Simulation summary

* rock-salt lead sulfide, oxygen interstitial: DD-RSH-CAM nearest-neighbor O-S distance (charge state 0) 1.61 Å, nearest-neighbor O-Pb distance (charge state -2) 2.28 Å